Computed values

- SbTe2 in P-3m1, element: Sb: r²SCAN range of the isomer shifts of ¹²¹Sb's sites 0.00 mm/s, quadrupole coupling of ¹²¹Sb 0.31 mm/s